Relaxed structures from a DFT study of Al on Zn's site at the threading edge (a-type) dislocation in ZnO (P63mc)

They can include metastable forms and reference structures, such as a clean host or a free molecule. Learned potentials proposed many of the starting structures, and made any amorphous part.

Carriers that the clean core traps (340 O and 340 Zn atoms, charge +2), relaxed in r2SCAN:
680
Lattice="27.3351 0 0 1.646 28.0585 -0.0001 0 0 10.4225" pbc="T T T"
Zn 9.108 9.18 0.003
Zn 19.766 11.288 0
Zn 22.877 11.286 0
Zn 7.667 12.105 0.005
Zn 21.317 14.1 0.007
Zn 18.261 14.237 0
Zn 6.098 14.917 0.001
Zn 9.222 14.909 0.002
Zn 19.808 16.994 0.006
Zn 22.824 16.972 0.005
Zn 10.787 17.711 -0.001
Zn 7.655 17.766 -0.001
Zn 21.284 22.706 0.004
Zn 21.322 19.687 0.159
O 9.124 9.226 1.945
O 6.187 9.268 1.938
O 19.637 0.174 1.975
O 23.018 0.198 1.973
O 16.258 0.252 1.975
O 26.452 0.33 1.97
O 12.834 0.437 1.975
O 2.572 0.512 1.971
O 9.405 0.629 1.979
O 6.006 0.656 1.978
O 17.961 2.923 1.97
O 21.327 2.893 1.969
O 24.71 2.945 1.968
O 14.577 3.035 1.973
O 0.802 3.082 1.97
O 11.147 3.24 1.98
O 4.257 3.288 1.979
O 7.703 3.456 1.996
O 19.665 5.642 1.967
O 22.996 5.646 1.966
O 16.333 5.714 1.969
O 26.348 5.726 1.967
O 2.41 5.894 1.972
O 12.968 5.864 1.974
O 9.528 6.148 1.992
O 5.875 6.204 1.992
O 21.326 8.444 1.963
O 18.143 8.495 1.964
O 24.512 8.496 1.963
O 15.007 8.64 1.964
O 27.655 8.649 1.962
O 3.358 8.88 1.956
O 11.964 8.85 1.96
O 19.77 11.307 1.964
O 22.873 11.304 1.963
O 16.701 11.457 1.964
O 25.946 11.454 1.962
O 1.621 11.699 1.96
O 13.689 11.685 1.962
O 4.569 12 1.952
O 10.743 11.97 1.955
O 7.668 12.12 1.959
O 21.317 14.128 1.962
O 24.358 14.248 1.959
O 18.28 14.263 1.961
O 15.287 14.523 1.962
O 27.35 14.523 1.96
O 3.008 14.777 1.959
O 12.296 14.759 1.961
O 6.093 14.922 1.963
O 9.227 14.915 1.964
O 19.83 17.045 1.956
O 22.801 17.021 1.953
O 25.75 17.34 1.957
O 16.878 17.355 1.96
O 1.425 17.573 1.961
O 13.869 17.569 1.963
O 4.512 17.716 1.962
O 10.794 17.711 1.963
O 7.656 17.762 1.964
O 21.326 19.97 1.998
O 18.575 20.183 1.955
O 24.047 20.162 1.951
O 27.052 20.35 1.955
O 15.562 20.363 1.958
O 2.848 20.475 1.958
O 6.045 20.543 1.961
O 9.257 20.546 1.962
O 12.443 20.481 1.961
O 21.283 22.728 2.006
O 17.786 22.919 1.983
O 24.786 22.885 1.983
O 14.358 23.128 1.972
O 28.24 23.089 1.968
O 4.295 23.224 1.965
O 10.995 23.245 1.968
O 7.65 23.277 1.966
O 19.597 25.523 1.985
O 22.97 25.503 1.984
O 26.411 25.642 1.974
O 16.165 25.707 1.977
O 2.531 25.825 1.969
O 12.737 25.899 1.973
O 5.954 25.96 1.969
O 9.345 25.986 1.971
Zn 16.245 2.135 2.589
Zn 19.637 2.054 2.588
Zn 23.029 2.079 2.587
Zn 26.453 2.21 2.586
Zn 12.819 2.322 2.59
Zn 2.572 2.394 2.589
Zn 6.013 2.546 2.593
Zn 9.381 2.521 2.594
Zn 17.985 4.792 2.591
Zn 21.331 4.762 2.59
Zn 24.688 4.815 2.59
Zn 0.743 4.949 2.59
Zn 14.622 4.905 2.592
Zn 11.202 5.108 2.599
Zn 4.192 5.154 2.599
Zn 7.697 5.351 2.607
Zn 19.72 7.501 2.598
Zn 22.933 7.504 2.598
Zn 16.533 7.566 2.599
Zn 26.128 7.577 2.597
Zn 1.919 7.706 2.597
Zn 13.414 7.685 2.599
Zn 4.927 7.896 2.597
Zn 10.394 7.862 2.6
Zn 18.188 10.344 2.604
Zn 21.321 10.293 2.604
Zn 24.457 10.345 2.603
Zn 15.116 10.491 2.602
Zn 27.536 10.498 2.6
Zn 3.208 10.728 2.594
Zn 12.108 10.7 2.596
Zn 6.149 11.092 2.61
Zn 9.164 11.057 2.612
Zn 19.754 13.147 2.607
Zn 22.878 13.144 2.606
Zn 16.691 13.305 2.601
Zn 25.951 13.301 2.599
Zn 13.701 13.542 2.596
Zn 1.607 13.555 2.595
Zn 4.597 13.842 2.605
Zn 10.711 13.815 2.606
Zn 7.658 13.959 2.614
Zn 21.309 15.954 2.61
Zn 18.241 16.102 2.6
Zn 24.392 16.085 2.599
Zn 15.288 16.381 2.597
Zn 27.347 16.38 2.596
Zn 3.019 16.631 2.601
Zn 12.28 16.614 2.602
Zn 6.098 16.776 2.606
Zn 9.209 16.768 2.606
Zn 22.776 18.84 2.603
Zn 19.857 18.868 2.609
Zn 16.995 19.215 2.595
Zn 25.627 19.197 2.593
Zn 1.325 19.435 2.593
Zn 13.962 19.431 2.595
Zn 4.465 19.581 2.594
Zn 7.651 19.627 2.596
Zn 10.831 19.574 2.596
Zn 19.488 21.896 2.557
Zn 23.072 21.853 2.553
Zn 16.024 22.196 2.573
Zn 26.559 22.178 2.568
Zn 2.63 22.339 2.579
Zn 12.649 22.344 2.583
Zn 5.984 22.415 2.585
Zn 9.314 22.416 2.586
Zn 21.28 24.624 2.591
Zn 17.837 24.799 2.585
Zn 24.723 24.763 2.585
Zn 14.405 25.007 2.586
Zn 28.181 24.966 2.583
Zn 4.273 25.102 2.583
Zn 11.02 25.122 2.587
Zn 7.654 25.153 2.587
Zn 19.578 27.416 2.588
Zn 22.977 27.394 2.588
Zn 26.411 27.528 2.585
Zn 16.15 27.595 2.587
Zn 2.531 27.708 2.584
Zn 5.965 27.844 2.586
Zn 12.722 27.786 2.588
Zn 9.344 27.867 2.59
Zn 7.642 8.369 2.769
O 19.844 18.824 4.55
O 22.782 18.799 4.543
O 19.637 2.072 4.577
O 23.029 2.102 4.575
O 16.244 2.155 4.579
O 26.453 2.24 4.574
O 12.817 2.346 4.582
O 2.573 2.423 4.579
O 9.384 2.532 4.589
O 6.01 2.557 4.588
O 17.985 4.811 4.573
O 21.331 4.782 4.571
O 24.687 4.838 4.571
O 14.622 4.926 4.576
O 0.743 4.976 4.574
O 11.197 5.133 4.588
O 4.2 5.183 4.587
O 7.7 5.329 4.61
O 19.72 7.512 4.567
O 22.933 7.517 4.566
O 16.532 7.574 4.566
O 26.128 7.588 4.563
O 1.921 7.714 4.56
O 13.41 7.691 4.564
O 4.919 7.905 4.555
O 10.393 7.87 4.56
O 7.633 8.082 4.608
O 18.182 10.344 4.569
O 21.321 10.297 4.569
O 24.463 10.346 4.567
O 15.104 10.484 4.568
O 27.547 10.493 4.566
O 3.22 10.728 4.562
O 12.095 10.697 4.566
O 6.169 11.046 4.559
O 9.14 11.005 4.563
O 19.749 13.142 4.569
O 22.882 13.139 4.568
O 16.676 13.292 4.566
O 25.965 13.289 4.564
O 1.622 13.545 4.565
O 13.685 13.53 4.568
O 4.614 13.818 4.565
O 10.692 13.788 4.567
O 7.657 13.93 4.568
O 21.309 15.939 4.564
O 18.229 16.081 4.56
O 24.403 16.066 4.558
O 15.284 16.367 4.568
O 27.35 16.368 4.566
O 3.027 16.612 4.568
O 12.272 16.595 4.57
O 9.204 16.749 4.57
O 6.101 16.757 4.569
O 17.008 19.201 4.566
O 25.613 19.187 4.563
O 1.32 19.417 4.568
O 13.966 19.412 4.57
O 4.464 19.567 4.569
O 7.651 19.615 4.57
O 10.832 19.56 4.57
O 19.455 21.901 4.599
O 23.11 21.866 4.599
O 16.012 22.188 4.581
O 26.572 22.172 4.578
O 2.633 22.337 4.573
O 12.647 22.34 4.575
O 5.984 22.415 4.572
O 9.314 22.416 4.573
O 21.279 24.601 4.603
O 17.835 24.812 4.587
O 24.726 24.777 4.586
O 14.405 25.019 4.579
O 28.182 24.984 4.576
O 4.272 25.117 4.573
O 11.02 25.133 4.576
O 7.654 25.166 4.574
O 19.577 27.426 4.585
O 22.976 27.404 4.584
O 16.149 27.615 4.581
O 26.411 27.553 4.577
O 2.532 27.735 4.575
O 12.723 27.803 4.58
O 5.964 27.863 4.577
O 9.344 27.883 4.58
Zn 19.637 0.191 5.197
Zn 23.017 0.218 5.193
Zn 16.259 0.269 5.194
Zn 26.452 0.357 5.19
Zn 2.573 0.537 5.19
Zn 12.832 0.458 5.193
Zn 9.404 0.639 5.194
Zn 6.004 0.666 5.193
Zn 17.961 2.935 5.193
Zn 21.327 2.906 5.192
Zn 14.576 3.047 5.191
Zn 24.709 2.96 5.189
Zn 0.802 3.099 5.187
Zn 4.261 3.305 5.188
Zn 11.144 3.252 5.191
Zn 7.701 3.433 5.194
Zn 19.666 5.641 5.191
Zn 22.997 5.646 5.19
Zn 16.331 5.71 5.188
Zn 26.352 5.724 5.184
Zn 2.425 5.889 5.172
Zn 12.957 5.856 5.178
Zn 5.916 6.222 5.154
Zn 9.496 6.152 5.163
Zn 21.326 8.432 5.201
Zn 18.144 8.48 5.201
Zn 24.511 8.482 5.2
Zn 15.011 8.621 5.2
Zn 27.65 8.631 5.198
Zn 11.976 8.837 5.2
Zn 3.342 8.872 5.198
Zn 6.191 9.228 5.21
Zn 9.108 9.18 5.215
Zn 19.766 11.288 5.211
Zn 22.877 11.286 5.211
Zn 16.693 11.438 5.207
Zn 25.954 11.435 5.206
Zn 1.624 11.688 5.201
Zn 13.685 11.671 5.203
Zn 10.731 11.948 5.206
Zn 4.579 11.982 5.205
Zn 7.667 12.105 5.216
Zn 21.316 14.1 5.218
Zn 18.262 14.236 5.211
Zn 24.376 14.223 5.21
Zn 15.272 14.51 5.202
Zn 27.365 14.513 5.2
Zn 12.281 14.746 5.206
Zn 3.022 14.766 5.205
Zn 6.098 14.917 5.212
Zn 9.222 14.909 5.213
Zn 19.808 16.993 5.217
Zn 22.823 16.973 5.215
Zn 25.763 17.34 5.2
Zn 16.865 17.351 5.201
Zn 1.436 17.568 5.206
Zn 13.857 17.561 5.208
Zn 4.518 17.718 5.209
Zn 10.787 17.711 5.21
Zn 7.655 17.766 5.21
Zn 18.576 20.19 5.205
Zn 24.043 20.17 5.204
Zn 15.559 20.367 5.205
Zn 27.055 20.359 5.203
Zn 2.849 20.486 5.203
Zn 12.442 20.489 5.206
Zn 6.044 20.556 5.204
Zn 9.257 20.557 5.205
Zn 21.285 22.705 5.215
Zn 17.779 22.944 5.206
Zn 24.794 22.912 5.207
Zn 14.358 23.149 5.198
Zn 28.24 23.116 5.197
Zn 4.293 23.247 5.195
Zn 7.649 23.297 5.196
Zn 10.996 23.264 5.197
Zn 19.6 25.535 5.2
Zn 22.968 25.515 5.2
Zn 16.163 25.731 5.196
Zn 26.412 25.671 5.195
Zn 2.531 25.855 5.192
Zn 12.737 25.92 5.194
Zn 5.953 25.982 5.192
Zn 9.344 26.004 5.194
Zn 21.322 19.689 5.373
O 6.187 9.268 7.15
O 19.637 0.174 7.186
O 23.018 0.198 7.184
O 16.258 0.252 7.186
O 26.452 0.33 7.181
O 12.834 0.437 7.186
O 2.572 0.512 7.182
O 9.404 0.629 7.191
O 6.006 0.656 7.189
O 17.961 2.923 7.181
O 21.327 2.893 7.18
O 24.71 2.945 7.179
O 14.577 3.035 7.184
O 0.802 3.082 7.181
O 11.147 3.24 7.192
O 4.257 3.288 7.19
O 7.703 3.456 7.207
O 19.665 5.642 7.178
O 22.996 5.646 7.177
O 16.333 5.714 7.18
O 26.348 5.726 7.178
O 2.41 5.894 7.183
O 12.968 5.864 7.186
O 9.528 6.148 7.203
O 5.875 6.204 7.204
O 21.326 8.444 7.175
O 18.143 8.495 7.175
O 24.512 8.496 7.174
O 15.007 8.64 7.175
O 27.655 8.649 7.173
O 3.358 8.88 7.167
O 11.964 8.85 7.172
O 9.124 9.226 7.156
O 19.77 11.307 7.175
O 22.873 11.304 7.174
O 16.701 11.457 7.175
O 25.946 11.454 7.173
O 1.621 11.699 7.171
O 13.689 11.685 7.174
O 4.569 12 7.164
O 10.743 11.97 7.167
O 7.668 12.12 7.171
O 21.316 14.128 7.173
O 24.358 14.248 7.17
O 18.28 14.262 7.172
O 15.287 14.522 7.173
O 27.35 14.523 7.171
O 3.008 14.777 7.17
O 12.296 14.76 7.172
O 6.093 14.922 7.174
O 9.227 14.915 7.175
O 19.83 17.043 7.167
O 22.801 17.02 7.164
O 25.75 17.34 7.169
O 16.879 17.355 7.171
O 1.425 17.572 7.172
O 13.869 17.569 7.174
O 4.513 17.716 7.173
O 10.794 17.711 7.175
O 7.656 17.762 7.175
O 21.326 19.969 7.211
O 18.576 20.184 7.166
O 24.047 20.161 7.162
O 27.052 20.35 7.167
O 15.562 20.363 7.17
O 2.849 20.475 7.17
O 6.045 20.543 7.172
O 9.257 20.546 7.173
O 12.443 20.481 7.172
O 21.283 22.727 7.217
O 17.785 22.919 7.195
O 24.786 22.884 7.194
O 14.358 23.128 7.183
O 28.24 23.089 7.18
O 4.295 23.224 7.176
O 10.995 23.245 7.179
O 7.65 23.277 7.177
O 19.597 25.524 7.196
O 22.97 25.502 7.195
O 26.411 25.642 7.185
O 16.165 25.706 7.188
O 2.53 25.825 7.18
O 12.737 25.9 7.184
O 5.954 25.96 7.18
O 9.345 25.986 7.183
Zn 16.245 2.135 7.8
Zn 19.637 2.054 7.8
Zn 23.029 2.079 7.798
Zn 26.453 2.21 7.798
Zn 12.819 2.322 7.801
Zn 2.572 2.394 7.8
Zn 6.013 2.546 7.804
Zn 9.381 2.521 7.805
Zn 17.985 4.792 7.802
Zn 21.331 4.762 7.802
Zn 24.688 4.815 7.801
Zn 0.743 4.949 7.802
Zn 14.622 4.905 7.803
Zn 11.202 5.108 7.811
Zn 4.192 5.154 7.81
Zn 7.697 5.351 7.819
Zn 19.72 7.501 7.81
Zn 22.933 7.504 7.809
Zn 16.533 7.566 7.81
Zn 26.128 7.577 7.808
Zn 1.919 7.706 7.808
Zn 13.414 7.685 7.81
Zn 4.927 7.896 7.808
Zn 10.394 7.862 7.811
Zn 18.188 10.344 7.816
Zn 21.321 10.293 7.816
Zn 24.457 10.345 7.814
Zn 15.116 10.491 7.813
Zn 27.537 10.498 7.811
Zn 3.208 10.728 7.805
Zn 12.108 10.7 7.807
Zn 6.149 11.092 7.822
Zn 9.164 11.057 7.824
Zn 19.754 13.147 7.818
Zn 22.877 13.144 7.817
Zn 16.691 13.305 7.812
Zn 25.951 13.3 7.811
Zn 13.701 13.542 7.808
Zn 1.607 13.555 7.806
Zn 4.597 13.842 7.816
Zn 10.711 13.815 7.817
Zn 7.658 13.959 7.825
Zn 21.309 15.954 7.822
Zn 18.24 16.101 7.812
Zn 24.393 16.085 7.81
Zn 15.288 16.381 7.808
Zn 27.347 16.38 7.807
Zn 3.019 16.631 7.812
Zn 12.281 16.614 7.813
Zn 6.098 16.776 7.817
Zn 9.209 16.768 7.817
Zn 22.776 18.838 7.816
Zn 19.855 18.868 7.818
Zn 16.994 19.215 7.806
Zn 25.628 19.197 7.805
Zn 1.325 19.435 7.804
Zn 13.962 19.431 7.806
Zn 4.465 19.58 7.806
Zn 7.651 19.627 7.807
Zn 10.831 19.574 7.807
Zn 19.488 21.896 7.769
Zn 23.072 21.853 7.765
Zn 16.023 22.196 7.784
Zn 26.559 22.177 7.779
Zn 2.63 22.339 7.79
Zn 12.649 22.344 7.794
Zn 5.984 22.415 7.796
Zn 9.314 22.416 7.798
Zn 21.28 24.623 7.801
Zn 17.838 24.799 7.797
Zn 24.723 24.762 7.796
Zn 14.405 25.006 7.797
Zn 28.181 24.966 7.794
Zn 4.273 25.102 7.795
Zn 11.02 25.122 7.799
Zn 7.654 25.153 7.798
Zn 19.578 27.417 7.8
Zn 22.977 27.394 7.799
Zn 26.411 27.528 7.797
Zn 16.15 27.595 7.798
Zn 2.531 27.708 7.796
Zn 5.965 27.844 7.797
Zn 12.722 27.786 7.799
Zn 9.344 27.867 7.802
Zn 7.642 8.369 7.98
O 19.637 2.072 9.788
O 23.029 2.102 9.786
O 16.244 2.155 9.79
O 26.453 2.24 9.785
O 12.817 2.346 9.793
O 2.573 2.423 9.79
O 9.384 2.532 9.801
O 6.01 2.557 9.799
O 17.985 4.811 9.784
O 21.331 4.782 9.782
O 24.687 4.838 9.782
O 14.622 4.926 9.788
O 0.743 4.976 9.785
O 11.197 5.133 9.799
O 4.2 5.182 9.798
O 7.7 5.329 9.821
O 19.72 7.512 9.778
O 22.933 7.517 9.777
O 16.532 7.574 9.777
O 26.128 7.588 9.775
O 1.921 7.714 9.772
O 13.41 7.691 9.775
O 4.919 7.905 9.766
O 10.393 7.87 9.772
O 7.633 8.082 9.819
O 18.182 10.344 9.78
O 21.321 10.297 9.78
O 24.463 10.346 9.778
O 15.104 10.484 9.779
O 27.547 10.493 9.777
O 3.22 10.728 9.773
O 12.095 10.697 9.777
O 6.169 11.046 9.77
O 9.14 11.005 9.774
O 19.749 13.142 9.78
O 22.882 13.139 9.779
O 16.676 13.292 9.778
O 25.965 13.289 9.776
O 1.622 13.545 9.776
O 13.685 13.53 9.779
O 4.614 13.818 9.776
O 10.692 13.788 9.778
O 7.657 13.93 9.779
O 21.309 15.939 9.776
O 18.229 16.081 9.772
O 24.404 16.066 9.769
O 15.284 16.367 9.779
O 27.351 16.368 9.777
O 3.027 16.612 9.779
O 12.272 16.595 9.781
O 9.204 16.749 9.781
O 6.101 16.757 9.781
O 19.844 18.824 9.759
O 22.784 18.798 9.756
O 17.007 19.201 9.777
O 25.614 19.187 9.774
O 1.32 19.417 9.779
O 13.966 19.412 9.782
O 4.464 19.567 9.78
O 7.651 19.615 9.781
O 10.832 19.56 9.782
O 19.455 21.901 9.81
O 23.11 21.866 9.811
O 16.011 22.188 9.792
O 26.572 22.172 9.79
O 2.633 22.337 9.784
O 12.647 22.34 9.787
O 5.984 22.415 9.783
O 9.314 22.416 9.784
O 21.279 24.601 9.814
O 17.835 24.812 9.798
O 24.726 24.777 9.797
O 14.405 25.019 9.79
O 28.182 24.984 9.787
O 4.272 25.117 9.784
O 11.02 25.133 9.787
O 7.654 25.166 9.785
O 19.577 27.426 9.797
O 22.976 27.404 9.796
O 16.149 27.616 9.792
O 26.411 27.553 9.789
O 2.532 27.735 9.786
O 12.723 27.803 9.792
O 5.964 27.863 9.788
O 9.344 27.883 9.791
Zn 19.637 0.191 10.408
Zn 23.017 0.218 10.404
Zn 16.259 0.269 10.405
Zn 26.452 0.357 10.401
Zn 2.573 0.537 10.402
Zn 12.832 0.458 10.404
Zn 9.404 0.639 10.405
Zn 6.004 0.666 10.404
Zn 17.961 2.935 10.404
Zn 21.327 2.906 10.404
Zn 14.576 3.047 10.402
Zn 24.709 2.96 10.4
Zn 0.802 3.099 10.399
Zn 4.261 3.305 10.4
Zn 11.144 3.252 10.402
Zn 7.701 3.433 10.406
Zn 19.666 5.641 10.403
Zn 22.997 5.646 10.401
Zn 16.331 5.71 10.399
Zn 26.352 5.724 10.395
Zn 2.425 5.889 10.383
Zn 12.957 5.856 10.389
Zn 5.916 6.222 10.366
Zn 9.496 6.152 10.375
Zn 21.326 8.432 10.412
Zn 18.144 8.48 10.412
Zn 24.511 8.482 10.411
Zn 15.011 8.621 10.411
Zn 27.65 8.63 10.409
Zn 11.976 8.837 10.412
Zn 3.342 8.872 10.409
Zn 6.191 9.228 10.421
Zn 16.693 11.438 10.418
Zn 25.954 11.435 10.417
Zn 1.624 11.688 10.412
Zn 13.685 11.671 10.414
Zn 10.731 11.948 10.417
Zn 4.579 11.982 10.416
Zn 24.376 14.223 10.421
Zn 15.272 14.51 10.413
Zn 27.365 14.512 10.412
Zn 12.281 14.746 10.418
Zn 3.022 14.766 10.417
Zn 25.764 17.34 10.411
Zn 16.865 17.351 10.413
Zn 1.437 17.568 10.417
Zn 13.857 17.561 10.419
Zn 4.518 17.718 10.42
Zn 18.577 20.189 10.417
Zn 24.044 20.17 10.415
Zn 15.559 20.368 10.416
Zn 27.056 20.359 10.414
Zn 2.849 20.486 10.415
Zn 12.442 20.489 10.417
Zn 6.044 20.556 10.415
Zn 9.257 20.557 10.416
Zn 17.779 22.944 10.416
Zn 24.794 22.912 10.418
Zn 14.358 23.149 10.41
Zn 28.24 23.116 10.408
Zn 4.293 23.247 10.407
Zn 7.649 23.297 10.407
Zn 10.996 23.264 10.409
Zn 19.6 25.535 10.411
Zn 22.968 25.515 10.412
Zn 16.163 25.731 10.407
Zn 26.412 25.671 10.407
Zn 2.531 25.855 10.404
Zn 12.737 25.92 10.406
Zn 5.953 25.982 10.404
Zn 9.344 26.004 10.405
